Calculated properties

| crystal | space group | case | theory | remark | relative resistivity change in a transverse magnetic field (orbital effect, averaged over three axes, B times mean free path of 100 T nm) [%] | relative resistivity change in a transverse magnetic field (orbital effect, averaged over three axes, B times mean free path of 1000 T nm) [%] | three-axis-averaged longitudinal orbital magnetoresistance at Bλ = 100 T·nm [%] | three-axis-averaged longitudinal orbital magnetoresistance at Bλ = 1000 T·nm [%] |
|---|---|---|---|---|---|---|---|---|
| monoclinic Nb$_6$C$_5$ | - | r²SCAN geometry, c < a < b setting | r2SCAN with spin–orbit coupling + Boltzmann transport with a constant mean free path | not checked against measurements | 2.1 | 70 | 0.88 | 20 |
| orthorhombic intermetallic CaPdIn | Pnma | r2SCAN-optimized geometry with lattice parameters b < a < c | HSE06 + Boltzmann transport with a constant mean free path | not checked against measurements | 3.3 | 65 | 1.6 | 24 |
| LaNi2Sn2 | P4/nmm | r2SCAN structure | LAK + Boltzmann transport with a constant mean free path | not checked against measurements | 2.2 | 51 | 0.91 | 13 |
| tetragonal intermetallic Y$_2$Au$_2$In | P4/mbm | crystal structure from r2SCAN | PBEsol + Boltzmann transport with a constant mean free path | not checked against measurements | 3.3 | 61 | 2.1 | 24 |
| CaPdSn | Pnma | r2SCAN structure, axes b < a < c | PBEsol + Boltzmann transport with a constant mean free path | not checked against measurements | 2.0 | 40 | 0.92 | 16 |
| tetragonal lanthanum osmium silicide (LaOsSi$_3$) | I4mm | crystal structure from r2SCAN | HSE06 + Boltzmann transport with a constant mean free path | not checked against measurements | 0.58 | 24 | 0.17 | 6.3 |
| monoclinic lithium tantalum nitride (Li$_2$Ta$_3$N$_5$) | C2/m | r2SCAN-optimized geometry with lattice parameters b < c < a | LAK + Boltzmann transport with a constant mean free path | not checked against measurements | 2.0 | 51 | 0.66 | 12 |
| CuAl2-type Zr$_2$Ni | - | crystal structure from r2SCAN | r2SCAN + Boltzmann transport with a constant mean free path | not checked against measurements | 3.2 | 77 | 1.7 | 32 |
| hexagonal copper monoselenide | - | crystal structure from r2SCAN | r2SCAN + Boltzmann transport with a constant mean free path | not checked against measurements | 0.91 | 31 | 0.35 | 4.2 |
| trigonal intermetallic Mg$_3$Au | P$\bar{3}$c1 | crystal structure from r2SCAN | LAK + Boltzmann transport with a constant mean free path | not checked against measurements | 8.5 | 110 | 4.6 | 39 |
| B2 MgAg | Pm$\bar{3}$m | crystal structure from r2SCAN | r2SCAN with spin–orbit coupling + Boltzmann transport with a constant mean free path | not checked against measurements | 0.41 | 16 | 0.19 | 6.8 |
| CaPd2Si2 | I4/mmm | r2SCAN structure | LAK + Boltzmann transport with a constant mean free path | not checked against measurements | 1.2 | 34 | 0.69 | 19 |
| C14 YOs$_2$ | - | crystal structure from r2SCAN | r2SCAN + Boltzmann transport with a constant mean free path | not checked against measurements | 1.6 | 48 | 0.58 | 13 |
| tetragonal strontium palladium phosphide (SrPd$_2$P$_2$) | I4/mmm | crystal structure from r2SCAN | r2SCAN + Boltzmann transport with a constant mean free path | not checked against measurements | 0.27 | 14 | 0.19 | 11 |
| permingeatite (Cu$_3$SbSe$_4$) | - | crystal structure from r2SCAN | r2SCAN with spin–orbit coupling + Boltzmann transport with a constant mean free path | not checked against measurements | 1.9 | 66 | 1.3 | 23 |
| SrCd | Pm-3m | r2SCAN structure | HSE06 + Boltzmann transport with a constant mean free path | not checked against measurements | 1.5 | 32 | 0.37 | 6.9 |